[PBE0-D3(BJ)/SMD//B3LYP-D4 with no outer waters] aqueous conversion of [WO(C6H6O7)(OH)(H2O)] (distorted octahedral, doublet, ligand bound by 1 alcohol OH and 2 carboxyl O, protonated at carboxyl O and coordinated alcohol O) to [W(C6H6O7)(OH)3(H2O)] (octahedral, doublet, ligand bound by 1 alcohol O and 1 carboxyl O, protonated at carboxyl O ×2), balanced by liquid water; ligand, in any protonation state: citrate (remark: not checked against measurements): Gibbs energy change under standard-state conditions at 25 °C = 8.9 kJ mol⁻¹
[r2SCAN+rVV10] NiAl(110)-supported Sb_3 cluster (bare support), adsorption only, no surface reaction (remark: this method missed its lab check): E(heaped or upright) − E(flat-lying) = 1.86 eV
[optB88-vdW//rev-vdW-DF2] reaction 5 Al(CH3CH(CH2)CH3)3(g) + Ti(N(CH3)2)2Cl2(g) → Al3Ti(s) + 2 AlCl(g) + 15 CH3C(CH2)CH3(g) + 2 CH3NCH2(g) + 17/2 H2(g) (remark: this method missed its lab check, putting depositions too far uphill): ΔE_rxn (electronic) = 16.28 eV, Gibbs reaction energy at 200 °C, all gases at 1 bar each = -1.26 eV, Gibbs reaction energy at 300 °C, all gases at 1 bar each = -4.37 eV, Gibbs reaction energy at 400 °C, all gases at 1 bar each = -7.49 eV
[HSE06] rutile TiO2 (P42/mnm), vacancy of O, net spin 1 μB at charge +1 and 2 μB at charge 0 (remark: depends on the cell's size; such values missed their lab check): relaxation energy in charge state +1, from the equilibrium geometry of charge state 0 = 0.92 eV, Huang–Rhys factor S for relaxation in charge state +1 from the geometry of charge state 0 = 21, effective phonon energy ħΩ in charge state +1, along the +1/0 configuration coordinate = 36 meV, effective phonon energy ħΩ in charge state 0, along the +1/0 configuration coordinate = 33 meV
[r2SCAN+rVV10] single lead atom on the ruthenium (0001) surface covered by a full monolayer of hydrogen at fcc hollow sites: shortest interatomic distance to H at the top of the lowest hopping barrier = 2.24 Å, Δz from the clean surface's topmost atom, at the saddle point of the hop with the lowest activation energy = 1.48 Å, Bader charge at the saddle point of the lowest-barrier hop = 0.64 e, magnitude of the adatom's Hirshfeld spin moment at the transition state of the lowest-barrier hop = 0.00 Bohr magnetons
[RPBE//rev-vdW-DF2] reaction Ir(MeCp)(cod)* + O* → Ir(cyclo[C(CH2)CHCHCHCH])(cod)* + OH* on Ir(111) precovered with 7.4 O per nm², 1.61 nm² cell, cod: 1,5-cyclooctadiene (remark: includes a transfer of charge that depends on the cell, and is probably overstated; the barrier may be too high, as the path starts above the reactants' lowest state): activation barrier with respect to the separately adsorbed reactants = 0.87 eV
[PBEsol on HSE06 geometries] monoclinic HfO2 (P21/c), Ba on Hf's site, charge -1, spin 1/2, about C1 symmetry, nucleus: O with 2 Hf at 2.00 to 2.06 Å, 1 O at 2.04 Å and 1 Ba at 2.45 Å, 2.04 Å from the atom with the most spin (remark: this charge is never the stable one): a_iso(¹⁷O) = -45.5 MHz, anisotropic ¹⁷O hyperfine coupling constant b (A∥ = a + 2b) = -65.1 MHz, ¹⁷O nuclear quadrupole coupling e²Qq/h = -5.62 MHz, Voronoi atomic spin population ρ = 0.400 electrons
[r2SCAN molecular dynamics] restructured a-Si3N4 with NH2 and NH, one impact of a neutral 25 eV O atom, normal incidence, impact line 1.12 Å from a N atom 4.2 Å below the top and 0.41 Å from a Si atom 5.2 Å below the top, slab at 0 K (remark: one trajectory, not a mean; a learned potential made the glass): largest kinetic energy acquired by a recoiling H atom of the target = 1.17 eV
[r2SCAN ΔSCF on r2SCAN+rVV10 geometries] H-terminated Si0.5Ge0.5(100)-(2×1) (one H per dimer atom), B atom (in BCl2; bonded to 2 Cl, and to Si of the surface) of the adsorbed product of the step Si-H* + BCl3 → Si-BCl2* + HCl, θ = 0.82 nm⁻² (remark: its lab check passed, but had no case like this; one random arrangement of the alloy; the product may have lower forms; less sure, as electrons probably drifted into a level that the hole pulls down): BE(B 1s) relative to E_vac of the surface prior to adsorption (single-line experimental calibration) = 195.62 eV
[r2SCAN] MoC (P-6m2, hexagonal), Li dissolved, rich limits from the elemental reference phases or the onset of spontaneous vacancy formation, neglecting secondary compound phases (remark: this method missed its lab check): activation energy for Mo-vacancy-mediated diffusion at equilibrium under Mo-rich conditions, referenced to the most stable site = 9.30 eV, equilibrium Ea for Mo-vacancy-assisted diffusion from the ground-state site, C-rich = 8.45 eV
[r2SCAN] amorphous In-Ga oxide (In:Ga = 3:1), Ga atom (bonded to 4 O; 3.94 Å from the defect) at an O vacancy (charge 0; the missing O was bonded to 2 In and 2 Ga; nearest metals Ga at 1.7 Å, In at 2.3 Å, Ga at 2.4 Å, In at 2.5 Å and Ga at 3.5 Å) (remark: not checked against measurements; a learned potential made the glass; the structure isn't a minimum in HSE06; it may ionize in a larger cell; with the core hole its sign may differ): Ga 1s XPS binding energy shift (initial-state approximation) referenced to the mean of all Ga sites in the defect-free film = 0.15 eV, Ga 1s BE shift (initial state only, same atom, defective minus pristine) = 0.23 eV
[HSE06-D3(BJ)//r2SCAN+rVV10] hydroxylated MgO(111), with 13.1 bridging OH per nm², reaction O-H* + SiH3(NiPr2) → O-SiH3* + HNiPr2 (first ligand exchange), 0.91 nm² cell (remark: r2SCAN+rVV10 missed its lab check on barriers; a higher saddle may lie on the way; a lower path may exist): activation energy Ea measured from the adsorbed state = 0.76 eV, transition-state energy relative to the separated reactants = 0.03 eV, Ea,rev (from adsorbed products) = 1.94 eV, effective activation barrier E_eff (maximum height of any state above any preceding state, desorption included) = 0.76 eV
[binary-encounter-Bethe (BEB) theory on Hartree-Fock orbitals with an ωB97M-V threshold] gaseous IrCp(vtms), name: (cyclopentadienyl)(vinyltrimethylsilane)iridium (remark: not checked against measurements): total ionization cross section at an incident electron energy of 8 eV = 0.474 Å², total ionization cross section at an incident electron energy of 10 eV = 1.21 Å², total ionization cross section at an incident electron energy of 12 eV = 2.88 Å², total ionization cross section at an incident electron energy of 15 eV = 6.25 Å², total ionization cross section at an incident electron energy of 20 eV = 13.6 Å², total ionization cross section at an incident electron energy of 30 eV = 24.1 Å²
[PBE0-D3(BJ)//ωB97X-D3(BJ)] the gas-phase ion-pair formation e⁻ + Nb(CF3)Cl4 → NbCl4⁺ + CF3⁻ + e⁻ (remark: not checked against measurements): reaction threshold energy from thermochemistry at 0 K = 7.61 eV
[LAK on r2SCAN geometries] SiGe:Cd (F-43m, N_Cd = 3.7×10²⁰ cm⁻³, 1.56% of Si sites), ordered alloy, neutral dopants in a periodic supercell, undoped r2SCAN lattice parameters, without SOC (remark: not checked against measurements): computed forbidden energy gap of the dopant-free host = 1.111 eV
[HSE06] ordered PbZr0.5Ti0.5O3 (R3m, rhombohedral), Pd_i: shortest Pd–O bond length, q = +4 = 1.99 Å, shortest Pd–O bond length, q = +3 = 2.01 Å, shortest Pd–O bond length, q = +2 = 2.01 Å, shortest Pd–O bond length, q = +1 = 2.18 Å, shortest Pd–O bond length, q = 0 = 2.09 Å